Calculations on a nanosheet of Ga2STe2 (with the lattice vectors of In2Te2S) with r²SCAN yield a work function φ of 5.6 eV. With r²SCAN, we obtain for a nanosheet of HfS2Se2Sn (-1.5% in-plane uniaxial strain perpendicular to the shortest lattice vector) (remark: doubtful) a work function φ of 6.2 eV. With LDA, we obtain for a nanosheet of CdO a work function φ of 4.4 eV. Calculations on a nanosheet of Se8VWZr2 with LDA yield a work function φ of 5.3 eV. Calculations on a nanosheet of Se4TaZr (isotropic in-plane strain of +0.8%) with LDA yield a work function φ of 5.2 eV. Calculations on a sheet of ZrSnTe4 (-0.8% biaxial strain in its plane) with GGA-PBEsol yield a work function φ of 5.1 eV. With LDA, we obtain for a nanosheet of MoReS2Se2 (remark: doubtful) a work function φ of 4.5 eV. With GGA-PBEsol, we obtain for a sheet of MnFeBr4 (+4% uniaxial strain in its plane, at right angles to a shortest lattice vector) a work function φ of 5.2 eV. With GGA-PBEsol, we obtain for a nanosheet of PtSnTe4 a work function φ of 4.7 eV. With HSE, we obtain for a nanosheet of Se4SnZr (with the lattice vectors of ZrSnS4) (remark: doubtful: this k-mesh is coarse for a metal) a work function φ of 6.0 eV. With r²SCAN, we obtain for a nanosheet of Ni3Te8V (isotropic in-plane strain of +0.75%) a work function φ of 4.6 eV. With GGA-PBE, we obtain for a nanosheet of MoReS4 (isotropic in-plane strain of +1.6%) a work function φ of 4.4 eV. Calculations on a sheet of VPt2Te6 with GGA-PBE yield a work function φ of 4.8 eV. With r²SCAN, we obtain for a nanosheet of GaSbSe3 a work function φ of 5.3 eV. With GGA-PBE, we obtain for a nanosheet of PS4V a work function φ of 5.0 eV. Calculations on a sheet of TaS2 (on the lattice of TaSe2) with GGA-PBE yield a work function φ of 5.1 eV. Calculations on a sheet of TiSnS4 with WC (remark: doubtful) yield a work function φ of 6.4 eV. Calculations on a nanosheet of HfSe2TaTe2 with GGA-PBEsol (remark: doubtful) yield a work function φ of 4.4 eV. With GGA-PBEsol, we obtain for a sheet of CrNbSe4 (+2.4% biaxial strain in its plane) a work function φ of 5.2 eV. With GGA-PBE, we obtain for a nanosheet of HfNPPb (isotropic in-plane strain of +1.5%) (remark: doubtful) a work function φ of 4.5 eV. Calculations on a sheet of Ge with r²SCAN yield a work function φ of 4.9 eV. With GGA-PBEsol, we obtain for a nanosheet of Se2Ta a work function φ of 4.7 eV. With GGA-PBEsol, we obtain for a nanosheet of BrPPbZr a work function φ of 4.3 eV. With r²SCAN, we obtain for a nanosheet of MoS2Se2Ta (isotropic in-plane strain of +0.5%) a work function φ of 5.7 eV. Calculations on a nanosheet of SeSnTe (with the lattice vectors of WTeSe) with GGA-PBE (remark: doubtful) yield a work function φ of 4.4 eV. Calculations on a nanosheet of LaTe6Y with GGA-PBE yield a work function φ of 4.9 eV. Calculations on a nanosheet of Se4SnV with GGA-PBEsol yield a work function φ of 5.4 eV. With GGA-PBE, we obtain for a sheet of WPt2O6 a work function φ of 7.2 eV. With HSE03, we obtain for a nanosheet of CrNbS4 (with the lattice vectors of CrNbSe4) (remark: doubtful: this k-mesh is coarse for a metal) a work function φ of 6.3 eV. With GGA-PBE, we obtain for a nanosheet of S5Ta3Te (isotropic in-plane strain of +4%) (remark: doubtful) a work function φ of 5.2 eV. Calculations on a nanosheet of AsClV (with the lattice vectors of VAsBr) with r²SCAN (remark: doubtful) yield a work function φ of 5.3 eV. Calculations on a nanosheet of Te2W (isotropic in-plane strain of +2%) with GGA-PBE yield a work function φ of 4.5 eV.